Simulation summary

| compound | symmetry | system | method | remark | result |
|---|---|---|---|---|---|
| α-cristobalite SiO2(101) with 4.9 single silanols per nm² | - | band of the O-H stretch of OH bonded to Si (one mode per cell) at the reacting site after the step O-H* + Hf(OiPr)4 → O-Hf(OiPr)3* + iPrOH, 1.6 nm² cell | DFT-PBEsol | not checked against measurements; another conformer than in r2SCAN+rVV10; the product may have lower forms | I_IR per cell (E ⊥ surface) 0.7 km/mol |
| monoclinic hafnium(IV) oxide | P2₁/c | lutetium-lutetium pair (Lu(Hf)–Lu(Hf)), charge -1, spin 1/2, about C1 symmetry, nucleus: O with 2 Hf at 2.00 to 2.12 Å and 1 Lu at 2.15 Å, 2.85 Å from the atom with the most spin | DFT-HSE06 | this charge is never the stable one | p-orbital spin population in the atom's PAW sphere 0.032 electrons |